Calculated properties

crystal  symmetry  theory  bulk modulus [GPa]
monoclinic intermetallic Co$_2$Pt$_3$Ni  C2/m  SevenNet-0 (machine-learned potential)  228
monoclinic platinum bismuth phosphide (Pt$_2$BiP$_3$)  P2$_1$  PET-OMat-S (machine-learned potential)  139
Sr3TaNb2O9  P-3m1  MACE-MPA-0 (machine-learned potential)  174
rhombohedral ordered CdSn$_{0.5}$Si$_{0.5}$O$_3$  R3  MACE-MPA-0 (machine-learned potential)  161
LaThRu6B4  P6/mmm  PBEsol  240
monoclinic TaSn$_2$S$_5$Se  Cm  PBE+D3(BJ)  35
InAlPSb  P3m1  PET-OMat-S (machine-learned potential)  52
rhombohedral ordered Cd$_{0.4}$Zn$_{0.6}$Se$_{0.4}$Te$_{0.6}$  R3m  MACE-MPA-0 (machine-learned potential)  43
L12 AgAu$_3$  Pm$\bar{3}$m  PBE  127
rhombohedral ordered ZnSn$_{0.5}$Si$_{0.5}$O$_3$  R3  PBEsol  166
Mg5CdSeTe5  Cm  MACE-MPA-0+D3(BJ) (machine-learned potential)  40
hexagonal intermetallic NiCu$_9$  P$\bar{6}$m2  EAM (force field)  141
monoclinic Sc$_2$TiSiO$_7$  Cm  PBEsol  146
monoclinic magnesium cadmium mercury sulfide (MgCd$_2$Hg$_3$S$_6$)  Cm  PET-OMAD-S (machine-learned potential)  58
Hf2TiC3  P-3m1  PBEsol  262
monoclinic ordered BiSbSe$_{0.5}$S$_{0.5}$Te$_2$  Cm  MACE-MPA-0+D3(BJ) (machine-learned potential)  37
tetragonal yttrium scandium nitride (YSc$_4$N$_5$)  I4/mmm  PET-OMAD-S (machine-learned potential)  191
Si4Sn3Ge  Fmm2  PET-OMat-S (machine-learned potential)  57
Ti8C3N  C222  GFN1-xTB (tight binding)  207
rhombohedral ordered Na$_{0.5}$Li$_{0.5}$Ta$_{0.5}$Nb$_{0.5}$O$_3$  R3  PBEsol  83
hexagonal Pd$_{12}$ZrGe$_2$Si$_3$  P$\bar{6}$  PET-OMAD-S (machine-learned potential)  165
tetragonal ScSi$_2$TaO$_8$  I$\bar{4}$m2  LDA  246
rhombohedral ScSbSe$_2$Te  R3m  rev-vdW-DF2  40
trigonal titanium tantalum niobium carbide (TiTaNbC$_3$)  P3m1  PET-OMat-S (machine-learned potential)  281
orthorhombic ordered TaAs$_{0.5}$P$_{0.5}$  Imm2  PBE  191
L10 PdAu  -  EAM (force field)  177
HfZr5CN5  Cm  PET-MAD-S 1.6 (machine-learned potential)  209
monoclinic ordered Zr$_{0.5}$Ti$_{0.5}$PtSi$_2$  Pm  PET-OMat-S (machine-learned potential)  143
hexagonal hafnium molybdenum nitride (HfMoN$_2$)  P$\bar{6}$m2  PET-OMat-S (machine-learned potential)  286
triclinic CaMgGe$_4$O$_{10}$  P1  rigid-ion Morse (force field)  140
orthorhombic intermetallic IrNi$_2$Au  Pmmm  PET-OMat-S (machine-learned potential)  192
cubic intermetallic PdPtCu$_6$  Fm$\bar{3}$m  EAM (force field)  129